a parallel bilayer of GaSe-type AlS on GaS midway between AbbA BccB and AbbA CaaC stacking, sites lettered from the bottom, anions in capitals, strained to a common lattice by HSE06-D3(BJ) on r²SCAN+rVV10 geometries (remark: not checked against measurements; sensitive to the layer spacing, which this method didn't relax) → E_rel (reference: AbbA BccB stacking) 16.18 meV per unit cell
bilayer of GaSe-type GaInTe2 (Te-In-Ga-Te from the bottom) on GaSe-type GaInTe2 (Te-Ga-In-Te from the bottom) in AbbA AbbA stacking, stacking notation starts at the bottom, capitals mark anions by r²SCAN+rVV10 (remark: not checked against measurements) → E_rel (reference: AbbA BccB stacking) 85.84 meV per unit cell, vertical distance between the nearest atomic planes of adjacent layers 4.224 Å
bilayer of GaSe-type In2SSe (S-In-In-Se from the bottom) midway between AbbA BccB and AbbA CaaC stacking, stacking notation starts at the bottom, capitals mark anions by rev-vdW-DF2 in Quantum ESPRESSO on VASP's geometries (remark: not checked against measurements; sensitive to the choice of valence shells) → E_rel (reference: AbbA BccB stacking) 19.26 meV per unit cell
bilayer of GaSe-type In2SeTe (Te-In-In-Se from the bottom) on GaSe-type In2SeTe (Se-In-In-Te from the bottom) in AbbA AbbA stacking, stacking notation starts at the bottom, capitals mark anions by DFT (LDA) (remark: not checked against measurements) → E_rel (reference: AbbA BccB stacking) 94.23 meV per unit cell, vertical distance between the nearest atomic planes of adjacent layers 4.022 Å